Calculated properties

HSE06 gives a (10-10) slab of CaMg₆Y₂ (space group P6/mmm) (15.6 Å film) (remark: doubtful: it includes the strain energy of another functional's geometry) a surface energy of 0.92 J/m2. HSE12s gives the (110) surface of RhAg8 (space group I4/mmm) (12.0 Å film) (remark: doubtful: it includes the strain energy of another functional's geometry) a surface energy of 0.78 J/m2. rev-vdW-DF2 predicts that a (0 0 1) slab of ZnInGa (space group C2/m) (6.0 Å film) (remark: doubtful: it includes the strain energy of another functional's geometry) has a surface energy of 0.72 J/m2. r2SCAN predicts that the (11-20) surface of AlBN2 (space group R3m) (7.1 Å film) has a surface energy of 1.47 J/m2.